1. Pd<sub>3</sub>Se<sub>4</sub>Cl<sub>2</sub> (C2/m): optB86b-vdW average volume per atom 22 Å^3/atom